Simulation summary

With r2SCAN+D4, we obtain for Li2ZrN2 [#164] a formation energy from the elements of -1.4 eV/atom.
Calculations on ScZrFe3Al [P63mc] with r2SCAN yield a magnetic moment per atom of 0.0 Bohr magnetons per atom.